First-principles data

Ba3As2P in P-62m, neutral O interstitial, 36-atom cell, from the pure elements by r²SCAN => defect formation enthalpy ΔH_f -3.31 eV
InAl5PAs5 in P3m1, neutral In vacancy, 48-atom cell, from the pure elements by PET-OMat-S (machine-learned potential) => defect formation enthalpy ΔH_f 2.47 eV